Computed values

Y2In2GaN5 [R-3m, #166]
functional: HSE06
cell volume per atom: 13 Å3/atom

zinc-blende CdS, +2.25% shear strain between [001] and [110]
functional: SCAN0
calculated direct gap E_g,dir: 2.936 eV
measured: unstrained CdS (sphalerite, F-43m): band gap = 2.42 eV (298 K)

Li3LaSb2 [P-3m1, #164]
functional: optB88-vdW
remark: without LO-TO splitting
highest-frequency Γ mode without LO–TO splitting: 391 cm-1

In2Ga4P3Sb3 [P3m1, #156], on the lattice of In2Ga4As3Sb3
functional: r2SCAN
calculated energy gap: 0.0 eV